Simulation summary

La<sub>2</sub>Ni<sub>4</sub>GeSb<sub>3</sub> (P-4m2)
functional: mBEEF
remark: doubtful
density of states within about 0.2 eV of the Fermi energy: 0.457 states/eV per atom

Ni-Li compound Ni<sub>8</sub>Li (I4/mmm)
functional: PBEsol+SOC
density of states within about 0.2 eV of the Fermi energy: 1.569 states/eV per atom
largest local magnetic moment (spin contribution): 0.565 μ_B
maximum absolute site-resolved orbital moment m<sub>orb</sub>: 0.047 μ_B

Nb-Au compound Nb<sub>3</sub>Au<sub>2</sub> (I4/mmm), biaxially strained by -0.5% in the (001) plane
functional: SCAN
density of states within about 0.2 eV of the Fermi energy: 0.659 states/eV per atom

Mn-Ir-Ga compound MnIr<sub>2</sub>Ga (Fm-3m)
functional: DFT-HSE06
density of states within about 0.2 eV of the Fermi energy: 0.274 states/eV per atom
spin polarisation near the Fermi level: 54.53 %
largest local magnetic moment (spin contribution): 4.018 μ_B

Co-Ni compound CoNi<sub>3</sub> (P-6m2), biaxially strained by +1.5% in the (0001) plane
functional: DFT-r2SCAN
density of states within about 0.2 eV of the Fermi energy: 1.213 states/eV per atom
⟨v<sub>F</sub>⟩: 2.902 10⁵ m/s
spin polarisation near the Fermi level: -76.46 %
largest local magnetic moment (spin contribution): 2.006 μ_B
E<sub>strained</sub> − E<sub>unstrained</sub>: 6.871 meV atom⁻¹
average of the two in-plane principal stresses (tension taken as positive): 6.582 GPa
experiment: unstrained CoNi3 (Fm-3m): ordered moment 1.9 μB (for Co, neutron diffraction)

Ta-Pt-Pd compound Ta<sub>4</sub>Pt<sub>5</sub>Pd (P4/mmm), +4.5% strain applied along the [100] axis
functional: HISS+SOC
density of states within about 0.2 eV of the Fermi energy: 0.535 states/eV per atom

zirconium palladium selenide (Zr<sub>6</sub>PdSe<sub>2</sub>) (P-62m), under 10 GPa pressure
functional: r2SCAN+SOC
density of states within about 0.2 eV of the Fermi energy: 0.485 states/eV per atom

Ba<sub>3</sub>SiAlSn<sub>2</sub> (Imm2), in the unit cell of Ba<sub>3</sub>GaAlSn<sub>2</sub>
functional: vdW-DF-cx
density of states within about 0.2 eV of the Fermi energy: 0.541 states/eV per atom

Rh-Pd compound RhPd<sub>7</sub> (Fm-3m)
functional: DFT-r2SCAN
density of states within about 0.2 eV of the Fermi energy: 1.910 states/eV per atom
Hill shear modulus: 54.99 GPa
Hill Young's modulus E<sub>H</sub>: 151.0 GPa
elastic stiffness c11: 239.3 GPa
elastic stiffness c12: 177.4 GPa
elastic stiffness c44: 80.76 GPa

VTaSiC<sub>3</sub> (P3m1)
functional: DFT-r2SCAN
density of states within about 0.2 eV of the Fermi energy: 0.433 states/eV per atom

nickel selenide (Ni<sub>2</sub>Se) (Cmcm), -2% strain applied along the [001] axis
functional: DFT (LDA)
density of states within about 0.2 eV of the Fermi energy: 1.109 states/eV per atom

Fe-Ni compound Fe<sub>7</sub>Ni (Pmmm)
functional: DFT-HSE06
density of states within about 0.2 eV of the Fermi energy: 0.365 states/eV per atom
spin polarisation near the Fermi level: -34.34 %
Hill shear modulus: 55.32 GPa
Hill Young's modulus E<sub>H</sub>: 146.8 GPa
largest local magnetic moment (spin contribution): 3.215 μ_B
ν (Hill average): 0.327

Ir-Cu compound IrCu<sub>5</sub> (R32), biaxially strained by -2.25% in the (10-10) plane
functional: HSE12s
density of states within about 0.2 eV of the Fermi energy: 0.269 states/eV per atom
E<sub>strained</sub> − E<sub>unstrained</sub>: 8.395 meV atom⁻¹
average of the two in-plane principal stresses (tension taken as positive): -4.577 GPa

Cu-Rh-Al compound Cu<sub>2</sub>RhAl<sub>3</sub> (P4/mmm), in the unit cell of Ru<sub>2</sub>RhAl<sub>3</sub>
functional: DFT-HSE06
density of states within about 0.2 eV of the Fermi energy: 0.238 states/eV per atom

A15 V<sub>3</sub>Au (Pm-3n), -2% strain applied along the [110] axis
functional: BLYP
density of states within about 0.2 eV of the Fermi energy: 1.758 states/eV per atom

strontium nickel oxide (SrNi<sub>2</sub>O<sub>3</sub>) (Cmmm)
functional: LAK
density of states within about 0.2 eV of the Fermi energy: 0.299 states/eV per atom
largest local magnetic moment (spin contribution): 0.016 μ_B

hafnium tin selenide (HfSn<sub>2</sub>Se<sub>6</sub>) (R-3), biaxially strained by +2% in the (0001) plane
functional: rev-vdW-DF2
density of states within about 0.2 eV of the Fermi energy: 0.310 states/eV per atom
E<sub>strained</sub> − E<sub>unstrained</sub>: 5.703 meV atom⁻¹
average of the two in-plane principal stresses (tension taken as positive): 1.633 GPa

Zr-Ti-V compound ZrTi<sub>2</sub>V (P4/mmm)
functional: DFT-PBEsol
density of states within about 0.2 eV of the Fermi energy: 1.588 states/eV per atom
⟨v<sub>F</sub>⟩: 2.665 10⁵ m/s

cobalt germanide (CoGe<sub>2</sub>) (C2/m), biaxially strained by +3% in the (001) plane
functional: HISS
density of states within about 0.2 eV of the Fermi energy: 0.348 states/eV per atom

ZrTa2C3 (Immm)
functional: DFT-r2SCAN
density of states within about 0.2 eV of the Fermi energy: 0.276 states/eV per atom

Fe-Co compound Fe<sub>7</sub>Co (Pmmm)
functional: DFT-PBEsol
density of states within about 0.2 eV of the Fermi energy: 0.872 states/eV per atom
spin polarisation near the Fermi level: 33.08 %
Hill shear modulus: 102.3 GPa
Hill Young's modulus E<sub>H</sub>: 264.4 GPa
largest local magnetic moment (spin contribution): 2.526 μ_B
ν (Hill average): 0.292

tantalum tungsten nitride (TaWN<sub>2</sub>) (Imm2)
functional: AM05
density of states within about 0.2 eV of the Fermi energy: 0.349 states/eV per atom

calcium scandium antimonide (CaScSb<sub>2</sub>) (I4/mmm), biaxially strained by +3.6% in the (001) plane
functional: rev-vdW-DF2
density of states within about 0.2 eV of the Fermi energy: 0.714 states/eV per atom

Sr-Pt-Zn compound Sr<sub>2</sub>PtZn (P2<sub>1</sub>/m)
functional: DFT (LDA)
density of states within about 0.2 eV of the Fermi energy: 0.510 states/eV per atom